Calculated properties

In3O (P-3m1), spin-orbit: if heavy; linear response in r2SCAN; electron-phonon coupling constant λ: 1.22